DFT results

compound & system & method & remark & result \\
\hline
NaBr (110)/CuGaS2 (101) interface, fit 2 & - & r2SCAN+rVV10 & - & work of separation per unit area 0.482 J/m^2; shortest nearest-neighbour distance across the interface 2.56 Å; potential step due to the interface dipole -1.71 eV \\
Zr5Si3 (0001)/AgScSe2 (0001) interface & - & r2SCAN+rVV10 & - & shortest nearest-neighbour distance across the interface 2.53 Å; potential step due to the interface dipole -0.599 eV \\
Ir (001)/SnO2 (100) interface & - & r2SCAN+rVV10 & - & separation between the metal and substrate slabs 1.58 Å \\
LaSe (100)/GeS (100) interface & - & r2SCAN+rVV10 & this method failed a lab check: work of separation & work of separation per unit area 0.883 J/m^2 \\
CuAlS2 (101)/MgF2 (110) & - & r2SCAN+rVV10 with HSE06 band edges & - & valence band lineup (film measured from the substrate) 5.60 eV; conduction band lineup (film measured from the substrate) -0.897 eV \\
ScAlN2 (010) [wurtzite (10-10)]/SrZrN2 (10-14) & - & r2SCAN+rVV10 with HSE06 band edges & - & valence band lineup (film measured from the substrate) -0.580 eV; conduction band lineup (film measured from the substrate) 2.48 eV \\
R-3m Th3N4(0001) on Cmcm Ta3N5(001) & - & r2SCAN+rVV10 with HSE06 band edges & - & valence band lineup (film measured from the substrate) 0.939 eV; conduction band lineup (film measured from the substrate) 0.939 eV \\
Fm-3m Cu(110) on F-43m ZnTe(110) & - & r2SCAN+rVV10 & - & shortest nearest-neighbour distance across the interface 2.45 Å; potential step due to the interface dipole 0.285 eV \\
Ga2AsSb (001) covered by TiN & - & r2SCAN with HSE06 band edges & this method failed a lab check: a barrier's change between two contacts on one III–V crystal; this method failed a lab check: a barrier's change between two nitrides or other such compounds on Si or Ge & barrier height ΦBn 0.393 eV; barrier height ΦBp 0.0182 eV \\
Ga2AsP (100) [zincblende (110)]/LuN (100) & - & r2SCAN+rVV10 with HSE06 band edges & - & valence band lineup (film measured from the substrate) -0.119 eV; conduction band lineup (film measured from the substrate) 0.577 eV \\
P42/mnm MoO2(001) on P21/c La2SiO5(10-1) & - & r2SCAN+rVV10 & this method failed a lab check: work of separation & work of separation per unit area 1.35 J/m^2 \\
Ge2ON2 (110)/AlP (110) interface & - & r2SCAN+rVV10 & - & work of separation per unit area 1.50 J/m^2; shortest nearest-neighbour distance across the interface 1.74 Å; potential step due to the interface dipole -0.0638 eV \\
TlInSe2 (211)/ZnTe (100) & - & r2SCAN+rVV10 with HSE06 band edges & - & valence band lineup (film measured from the substrate) -0.557 eV; conduction band lineup (film measured from the substrate) -1.64 eV \\
PbI2 (0001) [4H polytype]/BeO2H2 (101) interface & - & r2SCAN+rVV10 & - & work of separation per unit area 0.244 J/m^2; shortest nearest-neighbour distance across the interface 2.83 Å; potential step due to the interface dipole 0.955 eV \\
Nb3Au (111)/Ge2Sb2Te5 (0001) Schottky contact & - & r2SCAN+rVV10 with HSE06 band edges & this method failed a lab check: a barrier's change between two metals on one substrate & barrier height ΦBn 0.466 eV; barrier height ΦBp -0.133 eV \\
tetragonal V5Si3 & partner: Mg(0001), face: (0 0 1) & r²SCAN & - & r2SCAN work of adhesion to Mg(0001) 1.82 J/m^2; ratio of work of adhesion to work of cohesion for the interface with Mg(0001) (DFT-r2SCAN) 1.49 \\